Calculated properties

gas-phase reaction HfCpCl3 + cyclo[NHSiH2NHSiH2] → Hf(cyclo[NSiH2NHSiH2])Cl3 + CpH, second reactant: a molecular model of a silazane ring of two Si; surface modeled: silicon nitride
functional: ωB97X-D3(BJ)
remark: a structure keeps a stray imaginary mode
S(products) − S(reactants) at 298 K and 1 bar: 13.7 J/(mol K)
ZPE correction to ΔH_rxn: -4.2 kJ/mol

amorphous WO3 slab with a surface OH density of 4.1 per nm², modeling the native oxide on tungsten, butylphosphonic acid adsorbed, 1.46 nm² periodic slab model
functional: transition-state theory on ωB97M-V//r2SCAN+rVV10
remark: not checked against measurements; one patch of a glass that a learned potential made
Arrhenius activation energy of molecular desorption at 250 °C: 1.56 eV
lg(k_des/s⁻¹), molecular desorption, T = 150 °C: 1.3
lg(k_des/s⁻¹), molecular desorption, T = 250 °C: 4.9
lg(k_des/s⁻¹), molecular desorption, T = 350 °C: 7.3
lg(k_des/s⁻¹), molecular desorption, T = 450 °C: 9.0

bare Pt(111) surface relative to amorphous SiO2 with 4.1 OH nm⁻², initial uptake of MoCl5 after the inhibitor 3-hexyne (100 Pa; a layer with a one-molecule gap in each cell wherever it stays), 10 Pa precursor partial pressure
functional: transition-state theory on optB88-vdW//r2SCAN+rVV10 (no better than guessing on published processes)
remark: r2SCAN+rVV10 missed its lab check on sticking probabilities; first steps on ideal surfaces, not a film's selectivity; one patch of a glass that a learned potential made; the limits are for a further step that takes 1 s or no time; the slab has a lower form; this approach missed its lab check on selectivity; uptake on Pt(111) is rough; uptake on SiO2 may be too low
log10 uptake-rate ratio, Pt(111) over SiO2, at 250 °C (lower bound): -5.8
log10 uptake-rate ratio, Pt(111) over SiO2, at 400 °C (lower bound): -8.1
log10 uptake-rate ratio, Pt(111) over SiO2, at 550 °C (lower bound): -9.1
log10(uptake rate on Pt(111) / uptake rate on SiO2) at 250 °C, upper limit: 0.0
log10(uptake rate on Pt(111) / uptake rate on SiO2) at 400 °C, upper limit: 0.4
log10(uptake rate on Pt(111) / uptake rate on SiO2) at 550 °C, upper limit: 0.9

monoclinic HfO2 [P21/c], Bi on Hf's site, net spin 1 μB at charge 0 and 0 μB at charge -1
functional: r2SCAN meta-GGA
remark: one charge is never the lowest (negative U)
offset ΔQ of the potential energy curve minima for charge states 0 and -1: 1.34 amu^½ Å
maximum atomic displacement between charge states 0 and -1: 0.10 angstrom

low quartz (SiO2), Pt_i, ground-state configuration in each charge state
functional: DD-r2SCAN
remark: the supercell may bias an open shell's anisotropy; not checked against measurements
dΔE_f/dε for (001) in-plane biaxial strain (positive in tension), q = +1, ε_F = 0 at the VBM: -85 meV/%
lowest slope of formation energy vs. tensile strain among defect orientations, uniaxial stress along [100], charge +1, Fermi level at the valence band maximum: -53 meV/%
maximum strain derivative of the defect formation energy over orientations, uniaxial tension along [100], charge state +1, Fermi level at the VBM: -11 meV/%

Ni [Fm-3m, cubic], substitutional Co (Ni site) at the 1/2⟨110⟩ dislocation of edge character, b = 1/2⟨110⟩, line direction ⟨112⟩, slip plane (111), defect spacing of 8.7 Å along the line
functional: RPBE
nearest-neighbor distance of Co at the dislocation core: 2.43 angstrom
Löwdin Q(Co), core site: 0.30 e
local magnetic moment of Co at the dislocation core (Hirshfeld partitioning): 1.86 μB
core-centre distance of the minimum-energy site: 1.2 angstrom
excess Voronoi volume of its most stable site in the clean dislocation core: 5.1 %

clean Cu(111), C atom (bonded to H, N and 2 C; one of 2 alike) of intact adsorbed SiH3(NiPr2), coverage 1.14 × 10¹⁴ cm⁻²
functional: r2SCAN on r2SCAN+rVV10 geometries
remark: at best metastable, as a reacted form is lower; the hole is probably overscreened in this small cell
atoms-in-molecules (AIM) charge on C with the core vacancy present and its charge counted: -0.72 e
increase in the adsorbate's Bader electron population with the core hole (an overestimate of the charge transfer): 0.51

single-layer GeS with the SnS-type structure, at +4% strain along the armchair axis with the other axis held, in a form with the cell's two metals shifted opposite ways, on the polar form's lattice
functional: DFT (PBEsol)
remark: not checked against measurements
energy relative to the polar phase: 138.23 meV per 4-atom cell

the gas-phase reaction ZnH(SiH3) → Zn + SiH4
functional: ωB97M-V//PBE0-D3(BJ)
remark: not checked against measurements
reaction enthalpy ΔH_r at T = 298 K: -2.0 kJ/mol
reaction Gibbs free energy at 298 K and 1 bar: -29 kJ/mol
reaction Gibbs free energy at 500 K and 1 bar: -47 kJ/mol
reaction Gibbs free energy at 700 K and 1 bar: -64 kJ/mol

the gas-phase reaction AlMe2Cl(thf) → AlMe2Cl + THF, thf: tetrahydrofuran
functional: a collision-limit estimate on CCSD(T)//PBE0-D3(BJ)
remark: not checked against measurements
upper limit of log10 k∞ (k∞ in s⁻¹) at 200 °C: 6.1
upper limit of log10 k∞ (k∞ in s⁻¹) at 300 °C: 8.3
upper limit of log10 k∞ (k∞ in s⁻¹) at 400 °C: 9.8

CH* + O* → OH* + C* on the Rh(111) surface
functional: r2SCAN+rVV10//rev-vdW-DF2
remark: not checked against measurements; the slab's lower magnetic state isn't used
ΔE_rxn (species adsorbed separately): 0.45 eV

rutile TiO2 with 1 La_Ti and 1 Li_i per 8-f.u. cell, most stable configuration found, cell and ions fully relaxed, P1 symmetry, ideal rutile axes (a ≤ b)
functional: r2SCAN+rVV10
remark: this method missed its lab check; the rutile cell is partly reconstructed; the cell is polar, so this may be a frozen ferroelectric's response; undoped rutile TiO2 comes out much too soft
frequency of the soft mode polarized along a: 228 cm-1
frequency of the b-polarised soft phonon: 239 cm-1
soft-mode wavenumber along c: 115 cm-1
ratio of the soft-mode dielectric strength to the ionic permittivity along a: 0.13
fraction of the b-axis ionic permittivity due to the soft mode: 0.13
fraction of the c-axis ionic permittivity due to the soft mode: 0.18

wurtzite AlN co-doped with Zn (16.7% of cation sites) and Zr (16.7% of cation sites), (0001) film, -3% epitaxial strain, one Al32Zn8Zr8N48 SQS supercell
functional: DFT (PBEsol)
remark: the same calculation in r2SCAN+rVV10 missed its lab check
high-frequency relative permittivity ε_∞ perpendicular to c: 5.78
high-frequency dielectric constant parallel to the c axis: 6.03

polar orthorhombic (Pca21) ZrO2 with Bi on 6.25% of the cation sites and compensating vacancies on 1.56% of the O sites, zero stress, single Zr30Bi2O63 SQS, homogeneous polarization switching via Pbcm, O ions crossing the cation planes
functional: HSE06 on r2SCAN+rVV10 geometries
calculated VBM–CBM gap (at the transition state): 3.7 eV

H interstitial near the interface between HfO2/SiO2 and Si0.75Ge0.25(001) strained to Si, 0.7 Å into the amorphous SiO2 from interface 4, the lower (001) face of Si0.75Ge0.25 against SiO2, bonded to 1 O at charge +1, bonded to 1 Si at charge -1
functional: HSE06 hybrid DFT
remark: one site in one model; one charge is only metastable; the defect moves or rebonds away from this site; its depth differs with its charge; this method missed its lab check; includes rebonding
total mass-weighted displacement, +1/0: 4.5 amu^½ Å

gas-phase reaction MgCp(CF3) → MgCp + CF3
functional: a collision-limit estimate on r2SCAN-D4//PBE0-D3(BJ)
remark: not checked against measurements
upper limit of log10 k∞ (k∞ in s⁻¹) at 200 °C: -11.3
upper limit of log10 k∞ (k∞ in s⁻¹) at 300 °C: -6.2
upper limit of log10 k∞ (k∞ in s⁻¹) at 400 °C: -2.7